Simulation summary

compound & system & method & remark & result \\
\hline
W_Si near the Si$_4$O$_5$N$_2$/Si(001) interface & 1.4 Å into the amorphous Si4O5N2 from interface 2, at a site bonded to 1 N + 3 O & HSE06 & one site in one model; includes a wider rearrangement of the stack; its rebonding leaves an atom further out short of a bond; this method missed its lab check & transition level above valence band of Si (0/-1) 0.70 eV; transition level below conduction band of Si (0/-1) 0.43 eV; transition level above valence band of amorphous Si4O5N2 (0/-1) 2.96 eV; transition level below conduction band of amorphous Si4O5N2 (0/-1) 3.05 eV \\
polar Pca2₁ ZrO$_2$ with cation-site fractions of 6.25% Al and 6.25% Ta & (001) film at -2% biaxial strain, one quasi-random Zr28Al2Ta2O64 cell, uniform polarization reversal with oxygen crossing the cation planes, through Pbcm & PBEsol & the same calculation in r2SCAN+rVV10 missed its lab check; real films switch at far lower fields & intrinsic coercive field from the path's steepest slope (forward) 12.6 MV/cm; intrinsic coercive field from the path's steepest slope (backward) 12.1 MV/cm \\